RbCrCl3 (No. 15) by r²SCAN (remark: not the ground state) → volume 27.3 Å³/atom
Cs2As3 (No. 69), neutral F interstitial, 30-atom cell, Cs-rich growth conditions by LDA (remark: doubtful: it includes the strain energy of another functional's geometry) → formation energy -3.66 eV
Fe6Co2N (No. 139), (101) surface plane, t_film = 16.5 Å by HSE06 (remark: doubtful: it includes the strain energy of another functional's geometry) → surface energy 2.10 J/m2
La2YCu3O6 (No. 12), (110) surface plane, t_film = 3.6 Å by PBEsol → mean distance to the nearest neighbour 1.885 Å, distance between the film's outermost nuclei 2.484 Å, shortest distance between two atoms 1.775 Å
Ba4GeBr4 (No. 12) by PET-MAD-S 1.6 (machine-learned potential) → shear modulus (Hill average) 7.43 GPa, Young's modulus (Hill average) 19.27 GPa, Poisson's ratio (Hill average) 0.296, longitudinal speed of sound in a polycrystal 2.552 km/s, transverse speed of sound in a polycrystal 1.373 km/s, elastic Debye temperature 129.2 K
CaZrO3 (No. 161), (11-20) surface plane, t_film = 8.4 Å by MS1 → ionization energy 5.98 eV
HfCoGe2 (P4/nmm) by PET-OMat-S (machine-learned potential) (remark: without LO-TO splitting) → highest zone-center phonon frequency 292 cm-1
Y3Rh2PdIn3 (No. 189), (10-10) surface plane, t_film = 12.9 Å by WC → work function 2.98 eV
Si7C5Ge2 (No. 44), substitutional Sb impurity at the Ge site, site fraction 1/4 by r²SCAN → density of states within about 0.4 eV of the Fermi level 0.093 states/eV per atom
BeCdSe2 (No. 31), (100) surface plane, t_film = 7.8 Å by PBEsol → calculated band gap 2.19 eV
WAg (Cmme), (100) surface, 9.4 Å film by v2-sregTM → density of states within about 0.2 eV of the Fermi level 0.589 states/eV per atom
pyrite-type PdN2 (No. 205) by r²SCAN → lattice constant a 5.020 Å
Y2Ge3 (No. 71) by PET-OMat-S (machine-learned potential) → formation energy -0.76 eV/atom
SrMg2Ag4 (No. 139) by MS-B86bl → calculated band gap 0.00 eV
PdNiZn5 (P4/mmm), Pt substituting for Ni, 1 in 4 by LDA (remark: doubtful: it includes the strain energy of another functional's geometry) → substitution energy -0.61 eV
AgInGeO4 (I-4), (100) surface, 10.8 Å film by PBEsol → ionization energy 7.03 eV
Ca3Zn2As4 (C2/m), (010) surface, 4.1 Å film by SevenNet-l3i5 (machine-learned potential) → surface energy 0.66 J/m2
LaRu2Ge2 (No. 139), (100) surface plane, t_film = 4.3 Å by LDA → density of states within about 0.2 eV of the Fermi level 1.042 states/eV per atom
ScZrN2 (P4/mmm), (110) surface, 9.0 Å film by HSE06 (remark: doubtful) → work function 1.85 eV
Ca6AuAg (I4/mmm), neutral Ar interstitial, 32-atom cell, from the pure elements by HSE06 (remark: doubtful: it includes the strain energy of another functional's geometry) → formation energy 2.63 eV
Zr3V2C5 (R-3m), Hf substituting for Zr (site 2 of 2), 1 in 12 by PBEsol (remark: doubtful: the cell isn't fully relaxed) → density of states within about 0.4 eV of the Fermi level 0.382 states/eV per atom
Ni2AgIn3 (Cmmm) by r2SCAN+rVV10 → density of states within about 0.4 eV of the Fermi level 0.435 states/eV per atom
Mg2MnCl6 (No. 12), isolated sheet, number of layers: 1 by vdW-DF-C09 → ionization energy 6.34 eV
FeCN2 (P63/mmc) by r²SCAN (remark: not the ground state) → net magnetic moment 1.00 μB/atom
HgZn4SSe4 (F222) by PBEsol → onset of strong absorption (10 per μm) 1.975 eV, reflectance at 589 nm 28.21 %, refractive index at 589 nm 3.113, extinction coefficient at 589 nm 0.654, refractive index at 193 nm 2.076, extinction coefficient at 193 nm 1.941
IrO2, (100) film, about 9 Å thick, with S for the outermost O by LDA → density of states within about 0.2 eV of the Fermi level 0.501 states/eV per atom
ordered InP0.5As0.5 (No. 24), substitutional Hg impurity at the In site (site 2 of 3), site fraction 1/16 by HSE06 → calculated widest gap near the Fermi level 0.688 eV, calculated gap between filled and empty levels 0.000 eV
K2H2SeS (No. 1) by WC (remark: doubtful: it includes the strain energy of another functional's geometry) → formation energy -0.70 eV/atom
BaAuGe2 (No. 63), (001) surface plane, t_film = 4.5 Å by PBEsol → surface energy 0.78 J/m2
Ir3PtGa4 (No. 123), (110) surface plane, t_film = 10.3 Å by HISS → calculated band gap 0.00 eV
hexagonal K3Bi (No. 194), (0001) surface plane, t_film = 5.4 Å by r2SCAN+SOC (remark: doubtful: it includes the strain energy of another functional's geometry) → surface energy 0.20 J/m2
Cr2Rh3Zn (No. 123), (101) surface plane, t_film = 8.5 Å by PBEsol → density of states within about 0.2 eV of the Fermi level 1.272 states/eV per atom, spin polarisation near the Fermi level 56.59 %, largest spin moment on one atom 3.245 μB